DFT results

When the etch step (*Ge)SiHCl2 → *GeH + SiCl2(g) (SiCl2 leaving) on Ge(111), with one H on each top Ge atom (1.25 nm² cell) is calculated with rev-vdW-DF2//r²SCAN+rVV10 (remark: r2SCAN+rVV10 missed its lab check on desorption), the net energy change of the reaction ending in isolated products is 1.89 eV.
When the reaction SiHCl3* → SiCl3* + H* on Si/Ti-terminated Ti5Si3(0001) is calculated with optB88-vdW//rev-vdW-DF2 (remark: not checked against measurements; the program warned about an electronic state), the energy of reaction with all species adsorbed separately is -1.39 eV.
When the reaction RhO(Cp)* → Rh(Cp)* + O* on Rh(100) is calculated with r²SCAN+rVV10//rev-vdW-DF2 (remark: this method puts whole depositions too far uphill; a bond is so stretched that an adsorbate may be little more than its pieces), the energy of reaction with all species adsorbed separately is 0.06 eV.
When BH3(ads) → BH2(ads) + H(ads) on acetylacetonate-covered Mo(321) (1.8 ligands/nm²) (1.67 nm² cell, acac: acetylacetonate) is calculated with optB88-vdW//rev-vdW-DF2 (remark: not checked against measurements; the layer has a lower arrangement that the search missed), the energy of reaction with all species adsorbed separately is -0.54 eV.
We ran r²SCAN+rVV10//rev-vdW-DF2 on the reaction Al(CH3CH(CH2)CH3)(acac)* → Al(CH3CH(CH2)CH3)* + acac* on Al-terminated Ni2Al3(10-11) (acac: acetylacetonate) (remark: this method puts whole depositions too far uphill) and found that its energy of reaction with all species adsorbed separately is 0.20 eV.
We ran r²SCAN+rVV10//rev-vdW-DF2 on AlHCl(ads) → AlH(ads) + Cl(ads) on Al/Cu-terminated η2-CuAl(001) in the b < c < a axis setting (remark: this method puts whole depositions too far uphill) and found that its energy of reaction with all species adsorbed separately is -0.04 eV.
When the etch step *ZnCl + HCl(g) → *ZnCl-Cl + H (on 1 O), where Cl is shared with Zn (HCl splitting its H-Cl bond; once the site has reacted with 1 HCl) on ZnO(10-10) (wurtzite, P6_3mc, clean surface) (1.34 nm² supercell) is calculated with RPBE//r²SCAN+rVV10 (remark: not checked against measurements), the energy of the product state with respect to the non-interacting reactants is -1.44 eV.
When the reaction Al-O + H2 → Al-H + H-O of one molecule with one Al-O bond in a-HfAl2O5 (one site selected for a low-lying product, d(Al–O) = 1.73 Å, ∠Al–O–Al = 116° and 125° involving this bond, attacked Al with 4 O neighbors, leaving O with 3 Al) is calculated with r²SCAN+rVV10 (remark: this method missed its lab check on reaction energies; a learned potential made the glass; other bonds change too; the search is unsure in glasses with a metal; the attacked bond doesn't fully break), the reaction energy relative to the gas-phase molecule and the pristine glass (negative = exothermic) is 0.62 eV.
We ran rev-vdW-DF2 on the reaction NH3* → NH2* + H* on Ru(10-15) precovered with 0.6 cymene per nm² (1.69 nm² cell, cymene: p-cymene) (remark: not checked against measurements; the search may have missed a lower arrangement of the layer) and found that its energy of reaction with all species adsorbed separately is -0.75 eV.
When the etch step (*N)2SiF2 + HF(g) + NH3(g) → (*N)SiF3 + *NH + NH3(g) (HF breaking the Si-N back bond, with NH3 as the proton's relay; once the site has reacted with 1 HF) on amorphous Si3N4 with 4.3 NH2 and 4.3 NH per nm² (at the Si that starts bonded to F at 1.59, F at 1.60, N at 1.71 and N at 1.73 Å, whose 1.71 Å bond breaks, 1.16 nm² cell) is calculated with r²SCAN+rVV10 (remark: not checked against measurements; its edge-sharing tetrahedra may be unusually reactive; one patch of a glass that a learned potential made; one site of one small amorphous model; the surface is metastable, as it has a lower form), the E_rxn (non-interacting products minus non-interacting reactants) is -0.97 eV and the reaction energy from separated reactants to adsorbed products is -1.28 eV.
When dissociation of adsorbed Al(CH3)3 into adsorbed Al(CH3)2 and CH3 on the Al-terminated (001) surface of θ-CuAl2 carrying 2.2 1-dimethylamino-2-propoxide (dmap) ligands per nm² (1.83 nm² cell, dmap: 1-dimethylamino-2-propoxide) is calculated with rev-vdW-DF2 (remark: this method puts whole depositions too far uphill; the surface itself rearranges), the energy of reaction with all species adsorbed separately is 0.26 eV.
When the reaction Si3H8* → SiH3SiH2SiH2* + H* on Si-terminated HfSi(210) (axes b < c < a) is calculated with r²SCAN+rVV10//rev-vdW-DF2 (remark: not checked against measurements; an adsorbate has partly split), the energy of reaction with all species adsorbed separately is -0.29 eV.
When the surface reaction CH3CH2CHC_ads → CH3CHCHC_ads + H_ads on tetragonal MoSi2(110) terminated by both Mo and Si atoms is calculated with rev-vdW-DF2 (remark: not checked against measurements), the energy of reaction with all species adsorbed separately is 0.05 eV.
When the reaction Si-O + HCl → Si-Cl + H-O of one molecule with one Si-O bond in a-Al2SiO5 (for one 1.6 Å Si–O bond chosen for a low-energy transition state, attacked Si bonded to 4 O, leaving O bonded to 1 Si and 1 Al with a bond angle of 115°) is calculated with r²SCAN+rVV10 (remark: this method missed its lab check on reaction energies; a learned potential made the glass; other bonds change too; the search is unsure in glasses with a metal; the molecule falls apart with no barrier; the attacked bond doesn't fully break), the reaction energy relative to the gas-phase molecule and the pristine glass (negative = exothermic) is 0.37 eV.
When the reaction Ge-O + HCl → Ge-Cl + H-O of one molecule with one Ge-O bond in a-GeO2 (lowest located in a site search for this bond type) is calculated with PBE0-D3(BJ) on r²SCAN+rVV10 geometries (remark: the same calculation in r2SCAN+rVV10 missed its lab check on reaction energies; a learned potential made the glass; the attacked bond doesn't fully break), the reaction energy relative to the gas-phase molecule and the pristine glass (negative = exothermic) is -0.89 eV.
We ran r²SCAN+rVV10//rev-vdW-DF2 on the reaction H2* → 2 H* on Si-terminated tetragonal WSi2(112) precovered with 9.6 N per nm² (1.24 nm² surface supercell) (remark: not checked against measurements; the surface itself rearranges; the layer rearranges into a lower form than its reference; the layer has a lower arrangement that the search missed; may include a further rebuilding of the surface) and found that its energy of reaction with all species adsorbed separately is -2.71 eV.
We ran rev-vdW-DF2 on the elementary step WO(C2H5)Cl3* + * → WO(C2H4)Cl3* + H* on W(110) (remark: this method puts whole depositions too far uphill) and found that its energy of reaction with all species adsorbed separately is -0.84 eV.
We ran ωB97M-V//r²SCAN+rVV10 on the etch step *InCl + HCl(g) → *InCl-Cl + H (on 1 P), where Cl is shared with In (HCl splitting its H-Cl bond; once the site has reacted with 1 HCl) on InP(110) at zero adsorbate coverage (surface unit cell of 1.47 nm²) (remark: not checked against measurements; the product is barely a minimum) and found that its reaction energy ΔEr from the isolated reactants to the product is -0.71 eV.
We ran RPBE//rev-vdW-DF2 on the dissociation of adsorbed H2O into adsorbed OH and H on the Al/Ru-terminated RuAl(110) surface (remark: not checked against measurements) and found that its energy of reaction with all species adsorbed separately is -0.63 eV.
When the reaction Al-O + HBr → Al-Br + H-O of one molecule with one Al-O bond in a-Al3O3N (for one typical Al–O bond of length 1.79 Å, Al bound to 2 O and 2 N, departing O bound to 3 Al, Al–O–Al angles of 119° and 139° to this bond) is calculated with r²SCAN on r²SCAN+rVV10 geometries (remark: the same calculation in r2SCAN+rVV10 missed its lab check on reaction energies; a learned potential made the glass; other bonds change too; the search is unsure in glasses with a metal; the molecule falls apart with no barrier; includes a lasting rearrangement of the glass), the reaction energy relative to the gas-phase molecule and the pristine glass (negative = exothermic) is 4.21 eV.
We ran r²SCAN+rVV10 on the reaction Pb (adatom) + Ge (top layer) → Pb (top layer) + Ge (adatom) (an adatom's exchange into the top layer) on clean Ge(001)-(2×1) surface (surface cell area 2.56 nm²) (remark: not checked against measurements) and found that its energy change of the reaction is 0.23 eV.
We ran HSE06-D3(BJ)//r²SCAN+rVV10 on the etch step *InCl2 + Cl2(g) → *InCl2-Cl + Cl (on 1 As and 1 In), where Cl is shared with In (Cl2 splitting its Cl-Cl bond; once the site has reacted with 2 Cl2) on In0.5Ga0.5As(110) at zero adsorbate coverage (surface unit cell of 1.46 nm²) (remark: not checked against measurements; a surface atom is also pulled from its site; the alloy is an ordered stand-in; the reacting atom has left the lattice) and found that its reaction energy ΔEr from the isolated reactants to the product is -1.70 eV.
We ran HSE06-D3(BJ)//r²SCAN+rVV10 on the ligand transfer F* + Zn(C2H5)2 → C2H5* + ZnF(C2H5), which hands C2H5 to a top Al atom (originally bonded to 4 F and 2 O) on amorphous AlOF (surface unit cell of 1.39 nm²) (remark: not checked against measurements; one site of one small amorphous model; the ligand ends on another atom; the starting site has a lower form) and found that its energy of the separated products relative to the separated reactants is 1.12 eV and its desorption energy of the gaseous reaction product is 1.25 eV.
When the etch step *Al + *NH + HCl(g) + H2O(g) → *Al-Cl + *NH-H + H2O(g) (HCl splitting its H-Cl bond over Al and NH, with H2O as the proton's relay) on slab of AlN(10-10) with one OH adsorbed at each top-layer Al site and one H at each top-layer N site (0.93 nm² supercell) is calculated with r²SCAN+rVV10 (remark: not checked against measurements; other bonds change too; the surface is metastable, as it has a lower form), the energy of the separated products relative to the separated reactants for the best site found is 1.14 eV.